Computed values

Within r²SCAN+rVV10, a film of cubic ThN(100) on orthorhombic SrGd2O4(001) (remark: this method failed a lab check: work of separation) is found to have a work of separation of 1.00 J/m².
Within r²SCAN+rVV10, a film of tetragonal Si3Ge(110) [diamond structure (100)] on cubic Li2Te(111) is found to have a work of separation of 0.35 J/m², a shortest distance across of 2.47 Å and an interface dipole of 1.73 eV.
P63/mmc C(0001) on P212121 GeF2(011) was studied in r²SCAN+rVV10 (remark: this method failed a lab check: work of separation), where its work of separation equals 0.27 J/m².
a film of cubic GeTe(110) on rhombohedral Ga7Te10(01-12) was studied in r²SCAN+rVV10, where its work of separation equals 0.53 J/m², its shortest distance across equals 2.54 Å and its interface dipole equals -0.38 eV.
Within r²SCAN+rVV10, Li-terminated LiAlO2(101) (γ-LiAlO2 type) with a CuPd(110) overlayer (remark: this method failed a lab check: a work of adhesion's change between two substrates) is found to have a work of separation of 0.75 J/m², a work of adhesion (at most twice the metal's surface energy) of 0.75 J/m² and a contact angle of 128 degrees.
2L-PbSb2S4 was studied in r²SCAN+rVV10 (remark: this method failed a lab check: work of separation), where its work of separation equals 0.286 J/m².
a film of monoclinic Al2O3(100) on hexagonal BeO(10-10) was studied in r²SCAN+rVV10, where its work of separation equals 0.55 J/m², its shortest distance across equals 2.07 Å and its interface dipole equals 0.65 eV.
a film of monoclinic MoTe2(001) on orthorhombic ZrGe(001) was studied in r²SCAN+rVV10, where its work of separation equals 0.88 J/m², its shortest distance across equals 2.91 Å and its contact potential equals 0.79 eV.
Within r²SCAN+rVV10, Pnma NiGe(001) on P21 Te2O5(001) (remark: this method failed a lab check: work of separation) is found to have a work of separation of 0.94 J/m².
a film of orthorhombic LaYO3(001) on cubic ZnTe(110) was studied in r²SCAN+rVV10, where its work of separation equals 1.22 J/m², its shortest distance across equals 1.94 Å and its interface dipole equals -1.61 eV.
P4/nmm CuMnAs(100) on P2/c InNbO4(11-1) was studied in r²SCAN+rVV10 (remark: this method failed a lab check: work of separation), where its work of separation equals 1.69 J/m².
Within r²SCAN+rVV10, Fm-3m Ir2P(111) on P63/mmc WSe2(0001) (remark: this method failed a lab check: work of separation) is found to have a work of separation of 0.96 J/m².
Within r²SCAN+rVV10, a film of trigonal PtSe2(0001) on cubic SnTe(100) (remark: this method failed a lab check: work of separation) is found to have a work of separation of 0.43 J/m².
Within r²SCAN+rVV10, C(0001) (graphite structure) with a Pt(111) overlayer (remark: this method failed its lab check) is found to have a work of separation of 0.58 J/m², a work of adhesion (at most twice the metal's surface energy) of 0.58 J/m² and a contact angle of 137 degrees. Measurements on Pt on C (graphite) find a work of adhesion of 1.83 J/m² (2073 K, liquid metal, contact angle).
a film of trigonal SrZn2As2(0001) on tetragonal AgAlTe2(110) was studied in r²SCAN+rVV10, where its work of separation equals 0.43 J/m², its shortest distance across equals 2.55 Å and its interface dipole equals -0.43 eV.
a film of hexagonal RhTe(10-10) on cubic SrTiO3(110) was studied in r²SCAN+rVV10 (remark: this method failed a lab check: work of separation), where its work of separation equals 0.50 J/m².